{"compound": "rhombohedral Ba2MgC6O6N6", "space_group": "R-3", "system": "vacant O site", "method": "DD-RSH-CAM", "remark": "further charges may be stable", "transition level above valence band (+2/+1) [eV]": 1.34, "transition level below conduction band (+2/+1) [eV]": 6.02, "transition level above valence band (+1/0) [eV]": 3.28, "transition level below conduction band (+1/0) [eV]": 4.08, "transition level above valence band (0/-1) [eV]": 6.41, "transition level below conduction band (0/-1) [eV]": 0.94}
{"compound": "double perovskite Ba2DySbO6", "system": "W on the Sb site", "method": "HSE06", "remark": "4f levels left out", "transition level above valence band (+1/0) [eV]": 3.74, "transition level below conduction band (+1/0) [eV]": 1.90, "transition level above valence band (0/-1) [eV]": 4.33, "transition level below conduction band (0/-1) [eV]": 1.30, "transition level above valence band (-1/-2) [eV]": 4.88, "transition level below conduction band (-1/-2) [eV]": 0.76}
{"compound": "β-gallium(III) oxide", "space_group": "C2/m", "system": "complex formed by Be on the Ga site and F on the O site", "method": "HSE06", "binding energy (positive if they attract) (Be_Ga(0) + F_O(+1) → Be_Ga–F_O(+1)) [eV]": 0.40, "binding energy (positive if they attract) (Be_Ga(-1) + F_O(+1) → Be_Ga–F_O(0)) [eV]": 1.13}
{"compound": "K3Ge(OH)S3·H2O", "space_group": "P-1", "system": "F on O's site, site 2i at 0.4 0.0 0.29", "method": "HSE06", "transition level above valence band (+1/-1) [eV]": 2.57, "transition level below conduction band (+1/-1) [eV]": 1.71}